Within TASK, S_O near the interface of monolayer MoS2 capped with amorphous HfO2 (1.2 Å into the amorphous HfO2 from interface 1, at a site bonded to 3 Hf) (remark: one site in one model; a metastable level in HSE06; the glass itself may hold the carrier; includes a wider rearrangement of the stack; not converged with the cell's size; the same calculation in HSE06 missed its lab check) is found to have a trap energy above the valence band of 1L MoS2, +3/+2 transition of 0.07 eV.

Within HSE06+D3(BJ), Mo_Si near the interface of monolayer MoS2 capped with amorphous SiO2 (6.9 Å into the amorphous SiO2 from interface 2, at a site bonded to 4 O) (remark: one site in one model; one charge is only metastable; includes a wider rearrangement of the stack; this method missed its lab check) is found to have a trap energy above the valence band of 1L MoS2, 0/-1 transition of 3.51 eV, a (0/-1) charge transition level relative to the monolayer MoS2 CBM, measured downward of -1.39 eV, an Et − Ev (0/-1), a-SiO2 of 6.25 eV and an EC − Et (0/-1, a-SiO2) of 1.22 eV.

Within HISS, Mo_Al near the interface of monolayer MoS2 capped with amorphous Al2O3 (2.3 Å into the amorphous Al2O3 from interface 1, at a site bonded to 4 O) (remark: one site in one model; one charge is only metastable; the same calculation in HSE06 missed its lab check) is found to have a trap energy above the valence band of 1L MoS2, +1/0 transition of 2.46 eV.